First-principles data

| formula | system | functional | remark | interatomic potential at 0.9 Å [eV] | interatomic potential at 1 Å [eV] | interatomic potential at 1.1 Å [eV] | interatomic potential at 1.2 Å [eV] | interatomic potential at 1.3 Å [eV] | interatomic potential at 1.4 Å [eV] |
|---|---|---|---|---|---|---|---|---|---|
| two-atom system of uncharged Sb and Au in free space | lowest-lying state found, measured from the free-atom dissociation limit | scalar-relativistic r2SCAN | not checked against measurements | 520.8 | 330.9 | 213.8 | 138.7 | 88.99 | 56.34 |